copper(II) molybdate in Cmcm, (110)-oriented surface, 14.4 Å slab; DFT (PBEsol); total magnetic moment per atom: 0.2 Bohr magnetons per atom
BaFeCuGa₅ in C2/m; MGGAC; total magnetic moment per atom: 0.2 Bohr magnetons per atom